- TaAlSn [Imma]: GGA-PBEsol (remark: doubtful: the cell and its end members may not have kept one structure) enthalpy of mixing ΔH_mix from the I4/mcm end members TaSn2 and TaAl2 41.79 meV/atom